HSE06-D3(BJ)//r2SCAN+rVV10 gives the reaction O-H* + GaCl3 → O-GaCl2* + HCl at a full inhibitor layer of (dimethylamino)trimethylsilane (bound by SiMe3(NMe2) + H* → SiC3H9* + C2H7N; 2.5 per nm²), less one molecule per cell, on amorphous HfO2 with 6.7 OH per nm² (1.19 nm² cell) (remark: not checked against measurements; from a constrained structure, not a true saddle; one patch of a glass that a learned potential made; the true top may be higher) a ΔE_TS (vs. separated reactants) of -1.51 eV and an inhibitor-induced shift in transition-state energy (inhibited minus uninhibited surface, each at its best site) of -0.16 eV.

r2SCAN+rVV10 gives the reaction HfCp(NMe2)3 → Hf(C5H5)(NMe2)2* + NMe2* (HfCp(NMe2)3 = (cyclopentadienyl)tris(dimethylamido)hafnium) at a full inhibitor layer of butanoic acid (bound by nPrCOOH → C4H7O2* + ½ H2; 6.1 per nm²), less one molecule per cell, on bare Cu(111) slab (1.48 nm² surface unit cell) (remark: not checked against measurements; a higher saddle may lie on the way; a surface atom is drawn up, over an unknown barrier; an unconfirmed saddle) a ΔE_TS (vs. separated reactants) of 2.84 eV, an activation energy E_a referenced to the adsorbed state of 3.45 eV and an inhibitor-induced shift in transition-state energy (inhibited minus uninhibited surface, each at its best site) of 3.61 eV.